Calculations on elpasolite Cs2NaYBr6 in Fm-3m with r2SCAN+rVV10 yield a bulk modulus of 21 GPa.
With r2SCAN+rVV10, we obtain for SrGe3 in I4/mmm, No. 139 an elongation of the equilibrium shape of 1.17, a flatness of the equilibrium shape of 1, a share of the equilibrium shape on its main form of face of 27 %, a mean surface energy of the equilibrium shape of 0.766 J/m², a formation energy of a 5 nm particle of -0.184 eV per atom and a sphericity of the equilibrium shape of 0.97.
Calculations on the (101) surface of NaMoN2 in Pbca, No. 61 with DFT (r2SCAN) yield a work function of 3.01 eV.
With DFT (r2SCAN), we obtain for the (0001) surface of HfNbGaC in P-3m1, No. 164 an adsorption energy of CO by r2SCAN of -3.211 eV.
Calculations on the (010) surface of W2Si in Fddd, No. 70 with DFT (r2SCAN) yield a surface energy of 2.75 J/m2.
With r2SCAN+rVV10, we obtain for SmGaSb2 in C2221, No. 20 a formation energy of -0.76 eV/atom.
Calculations on Pb2TeO5 in C2/c, No. 15 with DFT (r2SCAN) yield an electronic permittivity by r2SCAN of 5.20.
Calculations on Tm2O2(CN2) in P-3m1, No. 164 with DFT (r2SCAN) yield a density of 7.37 g/cm³ and an energy above competing phases of -60 meV/atom.
Calculations on Ba3MoO6 in P21/c, No. 14 with r2SCANh yield a formation energy of -2.77 eV/atom.
With DFT (r2SCAN), we obtain for interstitial He in W2C in Pbcn a binding energy of one added He atom of -4.66 eV, a volume that one added He atom takes up of 5.4 Å³ and a change of the cell's net moment with one He atom added of 0.00 μB.
Calculations on LiMoSbO6 in Pna21, No. 33 with derived from HSE06, and from the study of self-trapping (r2SCAN, with the carrier's self-interaction removed) yield a calculated band gap less the depth of the self-trapped hole's level of 1.70 eV.
With DFT (r2SCAN), we obtain for BiIrO4 in C2/c, No. 15 a largest atomic moment of 0.53 μB, a magnetisation of 0.00 T, a size of the spin polarisation at Fermi level of 0.00 % and a lead of parallel spins over the best other order of -12 meV per magnetic atom.
Calculations on Mo3Sb7 in Im-3m (no spin) with r2SCAN+rVV10 yield a formation energy of -0.02 eV/atom.
With r2SCAN+rVV10, we obtain for Th3SiBi2 in Fddd, No. 70 a magnetic moment of 0.00 μB/atom.
With DFT (r2SCAN), we obtain for NaAu9Zn3 in C2/m, No. 12 a formation energy of -0.20 eV/atom.
With DFT (r2SCAN), we obtain for the (310) surface of Hf3CS3 in I4132, No. 214 a work function of 4.32 eV.
With r2SCAN+rVV10, we obtain for an oxygen interstitial (O_{i}) in Mg2TeSe in R3m, No. 160 a volume that one added O atom takes up of -7.4 Å³ and a change of the cell's net moment with one O atom added of 0.00 μB.
Calculations on Pt4Cu3 in R3, No. 146 with r2SCAN+rVV10 yield an elongation of the equilibrium shape of 1, a flatness of the equilibrium shape of 1.007, a mean surface energy of the equilibrium shape of 2.12 J/m², a formation energy of a 5 nm particle of 0.105 eV per atom and a sphericity of the equilibrium shape of 0.94.
Calculations on the (100) surface of NaTaSiO5 in C2/c, No. 15 with DFT (r2SCAN) yield a surface energy of 1.14 J/m2.
With r2SCAN+U+rVV10, we obtain for LaNiB3O7 in Cmme, No. 67 a largest atomic moment of 1.68 μB, a magnetisation of 0.00 T and a lead of parallel spins over the best other order of -5 meV per magnetic atom.
Calculations on TaNbO4 in C2/m, No. 12 with hybrid DFT (HSE06) yield a calculated band gap of 0.93 eV.
With DFT (r2SCAN), we obtain for Magnéli phase Ti9O17 a shear modulus of 100 GPa and a Young's modulus of 258 GPa.
Calculations on Nb5Pd4P4 in I4/m, No. 87 with DFT (r2SCAN) yield a formation energy of -0.82 eV/atom.
Calculations on the (11-23) surface of Co4AlSi3 in R3, No. 146 with DFT (r2SCAN) yield a surface energy of 2.36 J/m2.